| Compound | Space group | Theory | Remark | ω_max(Γ) [cm^-1] |
|---|---|---|---|---|
| tetragonal AgScMg2 | P4mm | DFT-PBEsol | without LO-TO splitting | 245 |